First-principles data

wurtzite (B4) ZnO with a bare (10-10) surface, surface Zn atom (bonded to 3 O, and to I of the adsorbate; level with the adsorbate-free surface's top heavy atom) beside reacted SiH2I2 (split into H2ISi (on O and Zn) and I (on Zn)), coverage 0.75 per nm² | r2SCAN ΔSCF on r2SCAN+rVV10 geometries (remark: its lab check passed, but had no case like this; other products may be lower) | core-level Zn 2p3/2 binding-energy shift (relative to the substrate's own line) 0.32 eV | initial-state part of the Zn 2p3/2 shift (relative to the substrate's own line) 0.35 eV | final-state (screening) part of the Zn 2p3/2 shift (relative to the substrate's own line) -0.03 eV
otherwise clean InAs(111)B-2×2, reaction C2H5* → H* + C2H4(g) (β-hydride elimination; the group's β H atom goes to a surface As atom that is bonded to its site) at two atoms of one trimer (As-C2H5 and bare As), 1.92 nm² cell | HSE06-D3(BJ)//r2SCAN+rVV10 (remark: not checked against measurements; other bonds change too; the surface rearranged as it relaxed) | reaction energy (to the separated products) 1.21 eV | reaction energy (to the adsorbed products, before desorption) 0.91 eV | desorption energy of the gaseous product 0.30 eV
anatase (titanium(IV) oxide), Ti-site Cr, charge 0, spin 1, about C2v symmetry, nucleus: Ti with 6 O at 1.86 to 2.04 Å, 3.02 Å from the atom with the most spin, mean of 2 alike | r2SCAN on HSE06 geometries (remark: not checked against measurements) | quadrupole coupling eQVzz/h of ⁴⁷Ti 10.3 MHz
amorphous phase of In-Ga-Zn-O with 3:2:1 cation stoichiometry, O atom (bonded to 2 In and 1 Ga; 2.84 Å from the defect) at an O vacancy holding two H (charge +2; as one H on metal and a hydroxyl; the missing O was bonded to 2 In and 2 Ga; nearest metals Ga at 1.7 Å, In at 2.3 Å, In at 2.4 Å, Ga at 2.6 Å and In at 3.5 Å) | DFT-r2SCAN (remark: such values missed their lab check; a learned potential made the glass) | quadrupole coupling C_Q of ¹⁷O 5.81 MHz | field-gradient asymmetry η 0.64
interstitial O near the interface of amorphous Al2O3 on amorphous In3GaZn2O8, 3.6 Å into the amorphous Al2O3 from interface 1, bonded to 1 Al + 1 In + 1 O at charge +1, bonded to 3 Al at charge -2 | TASK (remark: one site in one model; not converged with the cell's size; its depth differs with its charge; the same calculation in HSE06 missed its lab check) | effective correlation energy U (charge 0) 0.90 eV
the aqueous cleavage of the Ge-Ge bond of GeH(GeH3)2-GeH3 (a cluster model of germanium) by NH2O⁻, 3 further explicit waters, etchant at 1 mol/L, direct path with no adduct | PBE0-D3(BJ)/SMD//B3LYP-D4 (remark: this method missed its lab check; the change with temperature is unreliable; ωB97M-V's barriers for Ge and SiGe are far above those from measured etch rates) | log10 of the Eyring rate per bond in s⁻¹ (80 °C, 1 mol/L of etchant) -7.6
ZrS2-supported PtSSe layer (Se-Pt-S upward) in AbC BaC registry, sites lettered from the bottom, anions in capitals, strained to a common lattice | DFT (LDA) (remark: not checked against measurements) | energy relative to AbC AcB stacking 26.97 meV per unit cell | interlayer spacing between the facing atomic planes 2.925 Å | electrostatic potential step (vacuum above minus below) -765.2 mV | interlayer shear mode of rigid layers 11.9 cm-1 | interlayer breathing mode of rigid layers 32.3 cm-1
P on Ru's site in amorphous Ru72B28, mean over sites | DFT-r2SCAN (remark: not checked against measurements; a learned potential made the glass) | substitution energy (against bulk P and bulk Ru) -0.41 eV
vacant O site near the boundary between HfO2 and GaN(0001), 0.8 Å into the amorphous HfO2 from interface 1, the Ga face, (0001), of GaN against HfO2, total charge +1, reaction: H in the O vacancy → the vacancy + H on a nearby anion | DFT-HSE06 (remark: one path at one site in one model; not checked against measurements) | forward barrier 1.98 eV
amorphous phase of In-Ga-Zn-O with 5:1:6 cation stoichiometry, Zn atom (bonded to 4 O; 3.53 Å from the defect) at an O vacancy with one H 2.7 Å away (charge -1; as H on metal; the missing O was bonded to 2 In and 2 Zn; the metals nearest to the vacant site are In at 1.7 Å, Zn at 1.9 Å, In at 2.0 Å, Zn at 2.7 Å and Ga at 3.6 Å) | DFT-r2SCAN (remark: such values missed their lab check; a learned potential made the glass; it may ionize in a larger cell; metals trap two of the electrons, and in HSE06 such forms are almost never as stable as charge +1; the sign means little, as η is near 1) | quadrupole coupling C_Q of ⁶⁷Zn 26.2 MHz | field-gradient asymmetry η 0.95
osmium (P63/mmc, no. 194), La diffusion by exchange with a vacancy, on Os's site, paired with a vacancy of Os | RPBE on r2SCAN geometries (remark: not checked against measurements; may not be converged with the cell's size) | solute-vacancy binding energy (positive if they attract) 2.50 eV
a-InGaZnO4 surface at a coverage of 6.9 OH/nm², band of the Si-H stretch of SiH2 bonded to N and O (the lower in wavenumber of 2 such; one mode per cell) at the reacting site before the step O-H* + O-SiH2(NEt2)* → (O)2SiH2* + HNEt2 (earlier: SiH2(NEt2)2 binds at O-H and loses NEt2 as HNEt2), 1.2 nm² cell | r2SCAN+rVV10 (remark: not checked against measurements; one small patch, and a learned potential made the glass) | infrared intensity (per cell, field normal to the surface) 47 km/mol
molybdenum monophosphide (P-6m2, no. 187), Mo-site Ti, rich limits set by the pure elements or spontaneous vacancies, ignoring other compounds | DFT-r2SCAN (remark: not checked against measurements) | solution energy (Mo-rich, Ti from bulk Ti) -0.95 eV | solution energy (P-rich, Ti from bulk Ti) -2.36 eV
hydroxylated rutile SnO2(110), with 4.7 terminal OH and 4.7 bridging OH per nm², etch step *Sn + *OH + HCl(g) + H2O(g) → *Sn-Cl + H2O(g) + H2O(g) (HCl turning OH into H2O, with H2O as the proton's relay), 1.29 nm² cell | r2SCAN+rVV10 (remark: not checked against measurements; sensitive to the slab's thickness) | co-adsorption energy of both molecules before reaction (negative if bound) -1.05 eV | reaction energy (from the separated reactants to the separated products) -0.37 eV | reaction energy (from the separated reactants to the adsorbed products, before desorption) -1.44 eV | desorption energy of both gaseous products 1.07 eV
bare β-Si3N4 (10-10) surface, Cl atom (in BCl2; bonded to B; one of 2 alike) of reacted BCl3 (split into BCl2 (on N) and Cl (on Si)), coverage 0.76 per nm² | r2SCAN ΔSCF on r2SCAN+rVV10 geometries (remark: not checked against measurements; other products may be lower) | core-level Cl 2p3/2 binding-energy shift (relative to Cl bonded to B in gaseous BCl3) -1.50 eV | initial-state part of the Cl 2p3/2 shift (relative to Cl bonded to B in gaseous BCl3) -0.21 eV | final-state (screening) part of the Cl 2p3/2 shift (relative to Cl bonded to B in gaseous BCl3) -1.29 eV
indium monophosphide (F-43m, no. 216), ordered Si-for-P substitution (1 per 8 P sites), neutral In8P7Si cell of symmetry F-43m, in shear on (111) along [11-2], other stresses relaxed | DFT-r2SCAN | strain energy (at 42% shear strain) 208.0 meV/atom
surface reaction WOF4(ad) → WF4(ad) + O(ad) on the Si termination of tetragonal WSi2(112) in the presence of preadsorbed Si (14.5 atoms per nm²), 1.24 nm² cell | RPBE//rev-vdW-DF2 (remark: the search may have missed a lower arrangement of the layer; only an estimate, as no saddle converged; the clean surface's value is doubtful) | energy of the transition state less that on the clean surface, both relative to the gas -0.97 eV
Si3N4-on-silicon system with (001) substrate orientation, Si atom (bonded to 1 N at 1.63 Å, 1 H at 1.83 Å and 2 Si at 2.41 to 2.48 Å; bonded to the added H; 0.6 Å into the Si from the interface) at interstitial H (charge +1; 2.2 Å into the Si from the interface) in a stack | DFT-HSE06 (remark: one small model of the interface) | intrinsic-atomic-orbital (IAO) charge of Si (ground state) 0.62 e
aluminium nitride, complex formed by Al-site Ga and Al-site Hf, in its lowest form at each charge | DFT-HSE06 (remark: not checked against measurements) | relaxation volume (charge 0) 11.6 Å³ | slope of the formation energy with tensile biaxial strain in the (001) plane (charge 0) -239 meV/% | slope of the formation energy with tensile strain under uniaxial stress along [100] (charge 0, minimum over orientations) -89 meV/% | slope of the formation energy with tensile strain under uniaxial stress along [100] (charge 0, maximum over orientations) -76 meV/%
IrSi (Pnma), Ti on Si's site | PBEsol on r2SCAN geometries (remark: not checked against measurements) | solution energy (against bulk Ti and bulk Si) 0.67 eV
IrCl(CO)3(ads) on (Al,Ir)-terminated IrAl(110) with preadsorbed Al (3.9 nm⁻²), 1.02 nm² cell | r2SCAN+rVV10//rev-vdW-DF2 (remark: the same calculation in rev-vdW-DF2 missed its lab check on clean surfaces; an adsorbed state may be short-lived; it may split as it lands; the clean surface was searched harder than the layer) | change in adsorption energy from the clean surface (positive if weaker) 0.26 eV
otherwise saturated H/Si(001)-(2×1) surface, reaction Si(SiH3)4(g) → Si(SiH3)3* + SiH3* (dissociative adsorption) at the two atoms of one dimer (bare Si and bare Si), 2.36 nm² cell | r2SCAN+rVV10 (remark: not checked against measurements) | adsorption energy before reaction (negative if bound) -0.58 eV | reaction energy (from the separated reactants to the product) -2.86 eV
alpha-aluminum(III) oxide (R-3c, no. 167), complex formed by Al-site Zr and an interstitial H atom, charge -1, spin 1/2, about C1 symmetry, nucleus: Zr with 1 H at 1.77 Å and 6 O at 2.07 to 2.22 Å, part of the defect and with the most spin | PBEsol on HSE06 geometries (remark: hardly checked against measurements for such a metal; the orbital term is left out, and may be large; the isotropic part lacks core polarization) | axial ⁹¹Zr hyperfine coupling b (A∥ = a + 2b) 25.2 MHz
hydrogen interstitial defect in amorphous In-Ga-Mg oxide of metal composition In:Ga:Mg = 1:1:1, 154-atom sample no. 2 | DFT-HSE06 (remark: a learned potential made the glass; not checked against measurements; the RPA puts such levels lower in energy) | transition level below conduction band (+1/-1, between each charge's most stable site, counting only the hydride at -1) -0.49 eV | transition level below conduction band (+1/-1, between each charge's most stable site) -0.17 eV